crystal, symmetry, system, functional, remark, result
zirconium fluoride ZrF4, P21/c, "O(F) center, on the 4e position, fractional coordinates 0.01, 0.04, 0.71", DD-RSH-CAM, -, transition level ε(+2/+1) measured from the VBM 3.20 eV; transition level ε(+2/+1) measured down from the CBM 7.99 eV; transition level ε(+1/0) measured from the VBM 3.87 eV; transition level ε(+1/0) measured down from the CBM 7.32 eV; transition level ε(0/-1) measured from the VBM 6.29 eV; transition level ε(0/-1) measured down from the CBM 4.89 eV
ordered In0.125Al0.875N, Cm, "Mg(In) center, atomic chemical potentials pinned by the products of host decomposition", r2SCAN with HSE06 band edges, further charges may be stable, defect formation energy at mid-gap -0.11 eV
bismuth protactinium selenide BiPaSe4, P2/m, -, r2SCAN+rVV10, -, E_f -1.05 eV per atom
Ho0.508Y0.492N, Fm-3m, random substitutional alloy, r2SCAN, -, V/N 14.5 Å3/atom
La3CuGeSe7, P63, Va(La) center, r2SCAN+rVV10 with HSE06 band edges, further charges may be stable, transition level ε(-2/-3) measured from the VBM 1.05 eV; transition level ε(-2/-3) measured down from the CBM 1.09 eV
alpha-Bi2Ti4O11, -, Ti(Bi) center, r2SCAN with HSE06 band edges, further charges may be stable, number of unpaired electrons per defect of charge +1 0.00; number of unpaired electrons per defect of charge 0 1
barium titanium oxide BaTi4O9, Pmmn, Ti(i) center, r2SCAN with HSE06 band edges, further charges may be stable, number of unpaired electrons per defect of charge +4 0.00; number of unpaired electrons per defect of charge +3 1; number of unpaired electrons per defect of charge +2 2; number of unpaired electrons per defect of charge +1 1; number of unpaired electrons per defect of charge 0 0.00
bismuth vanadium oxide BiVO4, Pbcn, "Cl(O) center, crystallographic site 8d, x/a = 0.15, y/b = 0.31, z/c = 0.04", r2SCAN with HSE06 band edges, -, number of unpaired electrons per defect of charge +1 0.00; number of unpaired electrons per defect of charge 0 1
AgHgPS4 (10-1) surface, Pc, "S-terminated, with 2 S beneath, from the bulk band edges", r2SCAN, -, VBM depth below vacuum 6.47 eV
ordered Mg0.5Cd0.5Te, Cm, H(i) center, HSE06, -, transition level ε(+1/-1) measured from the VBM 1.30 eV; transition level ε(+1/-1) measured down from the CBM 1.09 eV
In3AsSe6, P-1, "Se(i) center, under the most favorable growth conditions for the defect", r2SCAN+rVV10 with HSE06 band edges, -, formation energy in the +4 charge state with the Fermi level at the valence band maximum 1.16 eV; formation energy in the +3 charge state with the Fermi level at the valence band maximum 0.54 eV; formation energy in the +2 charge state with the Fermi level at the valence band maximum 0.22 eV; formation energy in the +1 charge state with the Fermi level at the valence band maximum 0.96 eV; formation energy in the 0 charge state with the Fermi level at the valence band maximum 0.83 eV; formation energy in the -1 charge state with the Fermi level at the valence band maximum 2.38 eV
cadmium neptunium bromide CdNpBr6, C2/m, -, r2SCAN+rVV10, -, stacking period per layer in the parent crystal 5.86 angstrom; closest atomic contact between neighboring layers 3.91 angstrom
intermetallic La3Co2Zn2 (20-1) surface, C2/m, "terminated by a half-occupied layer of La, with LaZn beneath", r2SCAN, -, vacuum work function 2.68 eV
Chevrel-phase KMo6S8 (10-11) surface, -, "terminated by a half-occupied layer of K, with S beneath", r2SCAN, -, directionally averaged tensile surface stress 0.2 N/m
sphalerite ZnTe, -, Cl(Te)–Cl(Te) center, HSE06, shallow levels aren't counted, most positive stable charge state 2 e
tantalum molybdenum carbide Ta4MoC4, I4/m, "(001)-oriented surface, Ta4MoC4-terminated, with Ta4MoC4 beneath", r2SCAN, -, directionally averaged tensile surface stress 3.5 N/m
MnSeO3 (001) surface, P21/c, "O-terminated, with Se beneath and, on the other side, MnO-terminated, with O beneath", r2SCAN+U, -, mean specific surface energy 0.41 J/m^2; occupied surface-state level above the bulk VBM 0.25 eV; bulk CBM minus lowest unoccupied surface-state energy 0.32 eV; mean direction-averaged surface stress (tensile positive) -0.1 N/m
Sr2Bi2Ti2OF2, I4/mmm, -, r2SCAN, -, V/N 20.4 Å3/atom
Mg2Ge3O8, C2/m, H(i) center, DD-RSH-CAM, further charges may be stable, transition level ε(+1/-1) measured from the VBM 6.39 eV; transition level ε(+1/-1) measured down from the CBM 0.82 eV
beta-Ga2O3, C2/m, Sn on Ga's site next to Ti on Ga's site, PBE0, -, "pairing energy ((Sn(Ga)–Ti(Ga))^{+2} formed from Sn(Ga)^{+1} + Ti(Ga)^{+1}, energy released on pairing) -0.38 eV; pairing energy ((Sn(Ga)–Ti(Ga))^{+1} formed from Sn(Ga)^{+1} + Ti(Ga)^{0}, energy released on pairing) 0.01 eV"
copper molybdenum oxide Cu2MoO5, C2/m, "(10-1)-oriented surface, O-terminated, with O beneath, from the bulk band edges", HSE06, -, electron affinity 4.84 eV
Ba2MgH6, P-3m1, "(10-10) surface, ending in BaH over 2 H", r2SCAN, -, outward shift δz of outer Ba atoms with respect to mid-slab -0.24 angstrom; outward shift δz of outer H atoms with respect to mid-slab 0.03 angstrom
lutetium titanium oxide Lu2Ti4O11, C2/c, "Va(Ti) center, on the 8f position with (x, y, z) = (0.03, 0.48, 0.4)", r2SCAN with HSE06 band edges, -, number of unpaired electrons per defect of charge +2 0.00; number of unpaired electrons per defect of charge +1 1; number of unpaired electrons per defect of charge 0 0.00; number of unpaired electrons per defect of charge -1 1; number of unpaired electrons per defect of charge -2 0.00; number of unpaired electrons per defect of charge -4 0.00
C12H12Br2N2Zn (01-1) surface, P-1, "Br-terminated, with H, H (out of 3 H), a half-occupied layer of C, C, ZnH (out of ZnCH2), N, H, CBr, CH2 (out of CH3) and 2 C beneath, from the bulk band edges", r2SCAN+rVV10, -, VBM depth below vacuum 6.91 eV
FeB2O4 (001) surface, P-1, "O-terminated, with B beneath", r2SCAN+U, -, outward shift δz of outer O atoms with respect to mid-slab -0.03 angstrom
KSrF3, Pmmn, -, r2SCAN, -, shortest Sr–F distance 2.35 angstrom; shortest K–F distance 2.52 angstrom
ZnCN2 (100) surface, I-42d, "Zn-terminated, with CN2 beneath, from the bulk band edges", HSE06, -, electron affinity 1.86 eV
MgGeTeO6, P-31c, "neutral Va(Ge) center, Ge-rich chemical potentials", r2SCAN, -, E_form 10.71 eV
ZnSnP14, Pnma, "O on P's site, site 8d at 0.14 0.05 0.12", r2SCAN with HSE06 band edges, -, ZPL energy for hole capture by the -1 charge state 1.06 eV; E_rel (h⁺ capture at q = -1) 0.54 eV; average vibrational quantum for hole capture by a center of charge -1 16 meV; lower-bound Huang-Rhys factor for capture of a hole by the defect with charge -1 32.7; classical energy barrier for hole capture by multiphonon emission at charge -1 0.13 eV; PL peak position for radiative hole capture by the -1 charge state 0.52 eV
ordered BaSe0.5S0.5, R-3m, "N(S) center, under the most favorable growth conditions for the defect", r2SCAN+rVV10 with HSE06 band edges, -, defect formation energy at mid-gap 1.66 eV
diamond cubic Si, -, Zn(Si)–O(i) center, r2SCAN, -, "pairing energy ((Zn(Si)–O(i))^{0} formed from Zn(Si)^{0} + O(i)^{0}, energy released on pairing) 0.58 eV; pairing energy ((Zn(Si)–O(i))^{-1} formed from Zn(Si)^{-1} + O(i)^{0}, energy released on pairing) 0.17 eV; pairing energy ((Zn(Si)–O(i))^{-2} formed from Zn(Si)^{-2} + O(i)^{0}, energy released on pairing) -0.10 eV"
yttrium copper antimonide YCuSb2, P4/nmm, "neutral Va(Cu) center, Cu-rich chemical potentials", r2SCAN, -, defect formation energy without geometry optimisation 0.30 eV; ΔM_net 0.0 μB